Task: estimate the r2SCAN+rVV10 result for SrHfO3 (Pnma).
Answer: formation energy -3.71 eV/atom
As measured, it has a formation enthalpy of -426.26 kcal/mol, or -3.6969 eV/atom (298 K).